Calculated properties

Task: estimate the DFT-r2SCAN result for the (100) surface of CaPtZnAl2 (space group I4mm) (12.4 Å film).
Answer: vacuum work function 3.94 eV

Task: estimate the optB88-vdW result for the (100) surface of HfRuPdGa (space group I-4m2) (8.4 Å film).
Answer: vacuum work function 4.42 eV

Q: What does DFT-PBEsol give for Lu substituting for Ca in a sheet of CaFAt (1 in 8)?
A: The vacuum work function is 2.46 eV.

Task: estimate the DFT-HSE06 result for the (100) surface of Pd5Cu2Sb (space group I4/mmm) (8.1 Å film).
Answer: vacuum work function 4.74 eV

Task: estimate the DFT-HSE06 result for a (010) slab of Zr$_2$RhAu$_6$ intermetallic (space group C2/m) (5.8-Å-thick slab).
Answer: vacuum work function 4.55 eV

Q: What does DFT-r2SCAN give for the (100) surface of Nb8In (space group I4/mmm) (4.9 Å film)?
A: The vacuum work function is 3.56 eV.

Q: What does r2SCAN+rVV10 give for a (10-11) slab of vanadium nickel germanide (VNi$_6$Ge$_6$) (space group P6/mmm) (7.5-Å-thick slab)?
A: The vacuum work function is 4.88 eV.

Task: estimate the vdW-DF-cx result for the (110) surface of AgZn4 (space group C2/m) (10.5 Å film).
Answer: vacuum work function 4.40 eV